Q: What does mTASK give for Sn2Se3 in R-3m?
A: The average DOS within approximately ±0.2 eV of the Fermi level is 0.280 states/eV per atom.

Task: estimate the r²SCAN+rVV10 result for SrMg<sub>2</sub>Zn<sub>2</sub>(100) in No. 139 (t<sub>film</sub> = 13.3 Å).
Answer: average DOS within approximately ±0.2 eV of the Fermi level 0.596 states/eV per atom

Q: What does r2SCAN give for Ti<sub>4</sub>NbN<sub>4</sub>(100) in No. 87 (t<sub>film</sub> = 13.3 Å)?
A: The average DOS within approximately ±0.2 eV of the Fermi level is 0.486 states/eV per atom.

Q: What does PBEsol+D3(BJ) give for a 2D sheet of In<sub>2</sub>Sb<sub>2</sub>Se<sub>3</sub>Te<sub>3</sub> in No. 1 (2 layers thick)?
A: The average DOS within approximately ±0.2 eV of the Fermi level is 0.294 states/eV per atom.